Calculated properties

When MnTaAsO2 [Cmcm] is calculated with DFT (r2SCAN), the formation energy from the elements is -1.8 eV atom⁻¹.
When scotlandite (PbSO3) is calculated with DFT (PBE), the formation energy from the elements is -1.3 eV atom⁻¹. Experimentally, PbSO3 (phase not stated) has a formation enthalpy of -669.9 kJ/mol (298 K).
When Mn5Li4O9 [P1] is calculated with DFT (r2SCAN), the formation energy from the elements is -2.1 eV atom⁻¹.
When Sr5Co2Fe2O11 [I4/mmm] is calculated with r²SCAN+U, the formation energy from the elements is -2.3 eV atom⁻¹.
We ran DFT (r2SCAN) on VCoO4 [Fmm2] and found that its formation energy from the elements is -1.8 eV atom⁻¹.
We ran DFT (r2SCAN) on GaNbZr [P4/nmm] and found that its formation energy from the elements is -0.5 eV atom⁻¹.
We ran DFT (r2SCAN) on LaCa4C2 [I4/mmm] and found that its formation energy from the elements is -0.1 eV atom⁻¹.
When MgMn2Co4Zn [P4/mmm] is calculated with DFT (r2SCAN), the formation energy from the elements is 0.1 eV atom⁻¹.